Within r²SCAN, SrAuSn3 (space group P4/nmm, #129) is found to have a D_calc of 7.56 g/cc, a ΔE vs. competing phases of 81 meV atom⁻¹, an atomization energy per atom of 3.41 eV per atom and a density of states at the Fermi energy of 0.30 per eV per atom. Within r2SCAN+rVV10, infinite-layer SrFeO2 is found to have a ΔE_f of -2.3 eV per atom. V2RuSi (space group F-43m, #216) was studied in r²SCAN, where its calculated band gap equals 0.0 eV. Within at 0 K, r2SCAN, BaSnCl4 (space group Amm2, #38) is found to have a max. clamped EO coefficient r_ij of 13.16 pm/V, a maximum clamped electro-optic figure of merit n³r of 78.5 pm/V and a maximum clamped n³r/ε (ε along the applied field) of 9.35 pm/V. Li2NiC (space group P6/mmm, #191) was studied in r2SCAN+rVV10, from the Fermi surface, where its average Drude plasma frequency equals 5.44 eV. Within a calculation of masses (PBEsol's bands fitted to HSE06's, without spin-orbit coupling), CaMgNiH4 (space group P213, #198) (carriers: electrons) is found to have a smallest HSE06 direct gap between the first and second conduction bands near the band edge of 0.00 eV and a limited electron density-of-states effective mass (HSE06) of 6.99 m₀. Within r2SCAN+rVV10, NbTeI (space group R3m, #160) is found to have a ΔE_f of -0.6 eV per atom. Within r2SCAN+rVV10, InNbF6 (space group R-3, #148) is found to have a D_calc of 3.81 g/cc, a ΔE vs. competing phases of 32 meV atom⁻¹ and an atomization energy per atom of 4.85 eV per atom.